First-principles data

r2SCAN on rescaled PBEsol geometries run on Co [P63/mmc], cleavage through a sheet of S on Co sites in the (0001) plane, 4.78 S per nm² or 1 per 4 primitive cells of the plane, neutral cell, cut between atomic planes 1.98 Å apart (remark: the same calculation in PBEsol missed its lab check) finished: change in relaxed work of separation per S atom (bulk-to-surface segregation energy, negative if embrittling) = -2.18 eV, relative change in relaxed cleavage energy compared with the pristine crystal = -37.8 %
HSE06 on r2SCAN geometries run on amorphous 1:2:1 indium-gallium-zinc oxide, H atom (neighbours Ga at 1.53 Å (which has 3 O); nearest O at 2.55 and 2.60 Å) at an O vacancy holding one H (charge -1; as H on metal; the missing O was bonded to 1 In, 2 Ga and 1 Zn; nearest metals Ga at 1.6 Å, In at 1.8 Å, Ga at 2.1 Å, Zn at 2.6 Å and Zn at 3.6 Å) (remark: such values missed their lab check, which had only other elements; a learned potential made the glass; metals trap two of the electrons, and in HSE06 such forms are almost never as stable as charge +1) finished: ²H C_Q = 0.082 MHz, asymmetry ηQ of the quadrupole coupling tensor = 0.02
DD-RSH-CAM run on C (carbon) [Fd-3m], Cl at an interstitial site (remark: a lower state may be missing; this method missed its lab check on levels) finished: zero-phonon line for hole capture in charge state -1 = 3.22 eV, lattice relaxation energy for hole capture by the -1 charge state = 0.17 eV, average phonon energy for hole capture in charge state -1 = 121 meV, HR factor S, lower limit (h⁺ capture, charge state -1) = 1.4, classical activation barrier to radiationless hole capture at a centre of charge -1 = 13.32 eV, peak photon energy emitted if hole capture by the -1 charge state is radiative = 3.04 eV
r2SCAN ΔSCF on r2SCAN+rVV10 geometries run on gaseous nitric acid (HNO3), O atom (bonded to H and N), single molecule in vacuum finished: binding energy Eb of the oxygen 1s level with respect to the vacuum level on a scale anchored to one measured peak = 541.17 eV, ΔBE(O 1s) vs. gas-phase H2O (reference O bonded to 2 H) = 1.27 eV, initial-state O 1s chemical shift referenced to O bonded to 2 H atoms in the free H2O molecule = 2.67 eV, electronic relaxation part of the oxygen 1s XPS shift, referenced to O attached to 2 H in H2O vapour = -1.40 eV
PBEsol ΔSCF on r2SCAN+rVV10 geometries run on bare InP(110), C atom (in C6H18HfN3; bonded to 3 H and N; one of 6 alike) of the adsorbed product of the step Hf(NMe2)4 → Hf(NMe2)3* + NMe2*, coverage 0.68 per nm² (remark: not checked against measurements; the product may have lower forms) finished: C 1s core-level shift with respect to C bound to 3 H and N in gas-phase Hf(NMe2)4 = -0.08 eV
DFT-HSE06 run on a-Al2O3 on a-InGa3Zn2O8, Zn atom (bonded to 4 O at 1.88 to 2.02 Å; 5.1 Å into the amorphous InGa3Zn2O8 from the interface) in a stack (remark: one small model of the interface) finished: net charge on Zn from ground-state IAO population analysis = 1.51 e
r2SCAN on r2SCAN+rVV10 geometries run on uncovered (110) face of molybdenum, C atom (bonded to 3 H and N; one of 9 alike) of intact adsorbed Ta(NMe2)5, areal coverage of 0.89 per square nanometer (remark: partly dissociated, with a bond stretched by over 18%; at best metastable, as a reacted form is lower) finished: Bader atomic charge q(C) in the electronic ground state = 0.31 e, atoms-in-molecules (AIM) charge on C with the core vacancy present and its charge counted = -0.82 e, number of electrons gained by the adsorbate on core-hole formation from Bader analysis, which overestimates the charge transfer = 0.63, initial-state C 1s CLS range over like atoms (max − min) = 0.66 eV
harmonic transition-state theory on r2SCAN+rVV10//rev-vdW-DF2 run on reaction Rh(chd)* + O* → Rh(cyclo[CH2CHCHCHCHCH])* + OH* on Rh(111), chd: 1,3-cyclohexadiene (remark: the same calculation in rev-vdW-DF2 missed its lab check on barriers; the slab's lower magnetic state isn't used) finished: log10 k_fwd (s⁻¹ per site, unit coverages) at 200 °C = 3.3, log10 k_fwd (s⁻¹ per site, unit coverages) at 300 °C = 5.0, log10 k_fwd (s⁻¹ per site, unit coverages) at 400 °C = 6.2, log10 of the reverse rate constant in s⁻¹ at 300 °C, per site at unit coverages = 1.9
harmonic transition-state theory on r2SCAN+rVV10//rev-vdW-DF2 run on surface reaction Al(CH3)2ClF* + TiF3* → Ti(CH3)F3* + Al(CH3)ClF* on the Al-terminated γ-TiAl(110) surface (remark: the same calculation in rev-vdW-DF2 missed its lab check on barriers; the energy of spin polarization is rev-vdW-DF2's; the saddle is only one stage's, and another may be higher; the barrier may be too low, as DFT didn't follow the whole path; DFT didn't follow the whole path; the slab's lower magnetic state isn't used) finished: log10 k_fwd (s⁻¹ per site, unit coverages) at 200 °C = 6.4, log10 k_fwd (s⁻¹ per site, unit coverages) at 300 °C = 7.4, log10 k_fwd (s⁻¹ per site, unit coverages) at 400 °C = 8.0
scalar-relativistic MP2 run on Cl + Ga system (two neutral atoms in free space), zero of energy at infinitely separated atoms, lowest electronic state obtained (remark: not checked against measurements) finished: pair potential V(r) at r = 1.8 Å = -3.229 eV, pair potential V(r) at r = 2 Å = -4.634 eV
DFT-r2SCAN run on amorphous InGaZnO4 of low density (4.75 g/cm³), O atom (bonded to 2 Ga and 1 Zn; 2.79 Å from the defect) at an O vacancy holding one H (charge +1; as H on metal; the missing O was bonded to 2 In and 1 Ga; nearest metals Ga at 1.7 Å, In at 2.0 Å, In at 2.4 Å, Ga at 3.3 Å and Zn at 3.8 Å) (remark: such values missed their lab check; a learned potential made the glass) finished: electric quadrupole coupling constant C_Q of the O-17 nucleus = 5.44 MHz, asymmetry ηQ of the quadrupole coupling tensor = 0.59
DFT-r2SCAN run on amorphous In-Ga-Zn oxide (In:Ga:Zn = 10:1:1), In atom (bonded to 5 O; 2.64 Å from the defect) at interstitial H (charge +1; as a hydroxyl; nearest metals In at 2.6 Å, In at 2.7 Å, In at 2.8 Å, Ga at 3.0 Å and In at 3.2 Å) (remark: not checked against measurements; a learned potential made the glass; without the cell's charged background, about 0.2 eV higher per unit of positive charge; with the core hole its sign may differ) finished: In 1s binding energy shift in the initial-state approximation, relative to the In mean in the pristine film = 0.57 eV, initial-state In 1s core-level binding energy shift relative to the same atom in the defect-free structure = 0.35 eV
RPBE//rev-vdW-DF2 run on COOH(ads) → CO2(ads) + H(ads) on IrAl(110) with mixed Al/Ir termination finished: ETS − EIS, with the adsorbed reactant as initial state = 0.95 eV
scalar-relativistic MP2 run on Rb + Ta system (two neutral atoms in free space), collision: head-on, energy: CM frame, electronic state: lowest found (remark: not checked against measurements) finished: classical turning point at 300 eV = 0.934 Å, classical turning point at 1000 eV = 0.688 Å
PBEsol ΔSCF on HSE06 geometries run on slab of Al0.25Ga0.75N with Si3N4-covered polar faces, N atom (bonded to 3 Si at 1.74 to 1.82 Å; 1.8 Å from the defect's centre; 1.8 Å into the amorphous Si3N4 from the interface at the N face (000-1) of Al0.25Ga0.75N) at a Si dangling bond (backed by three N) (charge 0; spin moment 1 μB; 1.0 Å into the amorphous Si3N4 from the interface at the N face (000-1) of Al0.25Ga0.75N) in a stack (remark: atoms' shifts narrowly missed their lab check; one small model of the interface; the mean of any spin-split line; includes this model's interface dipole) finished: ΔEB(N 1s) with respect to the mean EB inside the Al0.25Ga0.75N without the defect = 0.38 eV
PBE0-D3(BJ)/SMD//B3LYP-D4 run on the aqueous cleavage of the Si-N bond of Si(NHSiH3)2(NH2)-NH2 (a cluster model of silicon nitride) by water (helped by H2PO4⁻), 3 further explicit waters, etchant at 1 mol/L, associative path (remark: this method missed its lab check) finished: ΔG of the reactant complex vs. separated reactants (25 °C) = 9.4 kJ mol⁻¹, relative Gibbs energy of TS1 (Si-O formation, 25 °C, separated reactants taken as zero) = 34.8 kJ mol⁻¹, relative free energy ΔG of the adduct IM1 at 25 °C (separated reactants taken as zero) = -16.3 kJ mol⁻¹, Gibbs free energy of the second transition state (H transfer) relative to the separated reactants at 25 °C = 27.4 kJ mol⁻¹, second-intermediate free energy referenced to the free reactants (adduct, 25 °C) = -30.8 kJ mol⁻¹, free energy of the Si–O bond-forming transition state TS3 relative to the isolated reactants at 25 °C = 18.0 kJ mol⁻¹
DD-r2SCAN run on wurtzite zinc oxide, O-site N adjacent to an O vacancy, most favourable atomic arrangement for each defect charge (remark: not checked against measurements) finished: relaxation volume ΔV_rel of the -1 charge state, Fermi energy at the valence band edge = -7.4 Å^3, relaxation volume of the defect with charge -1, electron chemical potential at the CBM = -9.9 Å^3, gradient of formation energy against tensile biaxial strain, (001) plane, charge -1, p-type limit (EF at VBM) = 97 meV/%, rate of change of the formation energy with uniaxial-stress tensile strain along [100], q = -1, Fermi energy at the valence band edge, lowest value over orientations = 24 meV/%, formation energy change per unit tensile strain under [100] uniaxial stress, highest value over orientations, q = -1, EF at the valence band maximum = 32 meV/%
r2SCAN ΔSCF run on amorphous Ga-Zn oxide (Ga:Zn = 5:1), random atom, defect-free (remark: not checked against measurements; a learned potential made the glass) finished: ΔEB(Ga 2p) relative to the Ga average in the defect-free film (mean of 4 sites) = -0.06 eV, minimum ΔEB(Ga 2p) over 4 sites, referenced to the mean for Ga in the defect-free film = -0.41 eV, ΔBE(Ga 2p) relative to the Ga mean in the defect-free film (max of 4 sites) = 0.21 eV, Ga 2p XPS BE shift variability between sites (1 SD, n = 4) = 0.26 eV, ΔEB(O 1s) relative to the O average in the defect-free film (mean of 16 sites) = 0.05 eV, minimum ΔEB(O 1s) over 16 sites, referenced to the mean for O in the defect-free film = -0.99 eV
r2SCAN+rVV10 on rev-vdW-DF2 geometries run on bare Cu2O(111) surface, ordered monolayer of the thiol C11H24S (R-SH → RS* + H*, R = undecyl, H* on a surface anion), 3.23 × 10¹⁴ molecules/cm², 1 per cell (remark: not checked against measurements; a non-stoichiometric surface may be more stable; includes a rearrangement of the surface) finished: ΔE_rxn per molecule (vs uncoated surface + gas, negative if favourable) = -2.68 eV
DFT-HSE06 run on cubic indium oxide, In-site Sn adjacent to an In vacancy, net charge -1, electron spin 1/2, host In sites with 6 bonds to O averaging 2.18 Å and 6 averaging 2.19 Å, symmetry close to C1 (remark: this charge is never the stable one) finished: summed spin population Σρ(In) = -0.02 electrons, summed spin population Σρ(O) = 1.02 electrons, summed spin population Σρ(Sn) = 0.00 electrons
DFT-r2SCAN run on monoclinic zirconia, Zr-site Si adjacent to Zr-site Ti, charge 0, C1 symmetry, local vibrational mode: the 3rd highest of 3 (remark: the structure may be metastable in r2SCAN; may lie within the host's longitudinal optical band) finished: fraction of the mode's kinetic energy on an O atom 1.66 Å from the defect's Si (larger fraction of 2 such atoms) = 0.43, mode kinetic energy fraction on the defect Si = 0.28, fractional contribution to the kinetic energy of the mode from one oxygen atom located 1.64 Å from the defect silicon = 0.08, fractional contribution to the kinetic energy of the mode from one oxygen atom located 1.71 Å from the defect silicon = 0.07, fraction of the mode's kinetic energy on an O atom 1.66 Å from the defect's Si (smaller fraction of 2 such atoms) = 0.07
transition-state theory on optB88-vdW//r2SCAN+rVV10 run on clean (111) facet of Cu, HfCl4 adsorbed on a full inhibitor layer of acetylacetone (enol) (bound by Hacac → C5H7O2* + ½ H2; 2.7 per nm²), 1.48 nm² surface unit cell, gas-phase pressure of 10 Pa (remark: not checked against measurements; the inhibitors move aside, over an unknown barrier; with estimated vibrations) finished: log10 of the equilibrium fractional coverage of the molecular (non-dissociated) precursor state at 250 °C, ignoring its reactions = 0.0
DFT-r2SCAN run on AlN (aluminum nitride) [P63mc], Al-site Si at an a+c mixed threading dislocation (TMD), 1/3⟨11-23⟩(1-100) slip system, dislocation line along [0001], lowest-energy core configuration found, 1 defect per 10.0 Å of dislocation length (remark: not checked against measurements) finished: charge transition level ε(+1/-1) at the dislocation core, relative to the bulk VBM = 2.96 eV
PBEsol ΔSCF on r2SCAN+rVV10 geometries run on bare RuAl(110), F atom (in F4W; bonded to W; one of 2 alike) of reacted WF6 (split into F4W (on Al and Ru) and 2 × F (on Al and Ru)), coverage 1.00 per nm² (remark: its lab check passed, but had no case like this; other products may be lower) finished: EB(F 1s) (EF = 0, calibrated to one experimental line) = 684.74 eV
HSE06 on r2SCAN+rVV10 geometries run on polar orthorhombic (Pca21) ZrO2 with Si on 6.25% of the cation sites, (111) film at 0% biaxial strain, one quasi-random Zr30Si2O64 cell (remark: not checked against measurements) finished: calculated electronic band gap (counting any defect levels) = 5.42 eV
DFT-HSE06 run on H interstitial in amorphous In-Ga-Zn-O (In:Ga:Zn = 1:3:2), N = 168 atoms, sample 1, EF − E_CBM = 0, with respect to ½H2 (remark: a learned potential made the glass; the activation energy is too high, to judge by measurements) finished: ΔEf(min) + ΔEm(long-range) for charge state +1 = 0.63 eV
harmonic transition-state theory on rev-vdW-DF2 run on the reaction CH3NH* → CH3* + NH* on Si-terminated ZrSi2(021) (axes c < a < b) (remark: this method missed its lab check on barriers) finished: log10 of the forward rate constant in s⁻¹ at 200 °C = -9.3, log10 of the forward rate constant in s⁻¹ at 300 °C = -5.3, log10 of the forward rate constant in s⁻¹ at 400 °C = -2.5, log10 of the reverse rate constant in s⁻¹ at 300 °C, per site at unit coverages = -13.3
DFT-r2SCAN run on amorphous 2:1:2 indium-gallium-zinc oxide, In atom (bonded to 6 O; 3.56 Å from the defect) at interstitial H (charge -1; as H on metal; nearest metals Ga at 1.6 Å, Ga at 2.1 Å, Zn at 2.9 Å, Ga at 3.2 Å and Ga at 3.2 Å) (remark: such values missed their lab check, which had only other elements; a learned potential made the glass; usually not the lowest form at this charge; the sign means little, as η is near 1) finished: ¹¹⁵In quadrupole coupling C_Q (eQV_zz/h) = 201 MHz, asymmetry ηQ of the quadrupole coupling tensor = 0.91
DFT-HSE06 run on 3C-silicon carbide, carbon–silicon divacancy, 3C polytype, charge +1, spin 3/2, about C3v symmetry, nucleus: Si with 4 C at 1.88 to 1.89 Å, 4.61 Å from the atom with the most spin, mean of 3 alike (remark: a state with opposed spins is lower; not HSE06's ground state; the isotropic part lacks core polarization) finished: ²⁹Si HFC Axx (principal value of smallest magnitude) = -1.80 MHz, intermediate-magnitude principal value of the ²⁹Si hyperfine tensor = -1.86 MHz, ²⁹Si A-tensor eigenvalue of greatest magnitude = -3.13 MHz
r2SCAN-D4//ωB97X-D3(BJ) run on gaseous SnCp⁻, triplet, rearranged, anion of: (cyclopentadienyl)tin (remark: the singlet is spin-contaminated, so the true gap is probably about twice this) finished: E(singlet) − E(triplet) = 0.18 eV
PBE0-D3(BJ) run on gaseous SeH(hmds), hmds: bis(trimethylsilyl)amido finished: R(Se-H), central atom-ligand = 1.476 Å, R(Se-N), central atom-ligand = 1.861 Å, IAO net atomic charge on the central selenium atom = 0.17 e, net Bader charge on the Se center = 0.44 e
rev-vdW-DF2//r2SCAN+rVV10 run on amorphous SiO2 with 4.1×10¹⁴ OH/cm², reaction O-H* + Si(OH)(OtBu)3 → O-Si(OtBu)3* + H2O (Si(OH)(OtBu)3 = tris(tert-butoxy)(hydroxy)silane), surface cell area 1.45 nm² (remark: r2SCAN+rVV10 missed its lab check on barriers; one patch of a glass that a learned potential made; the slab has a lower form) finished: activation energy from the adsorbed state = 1.59 eV, transition-state energy referenced to the reactants at infinite separation = 0.15 eV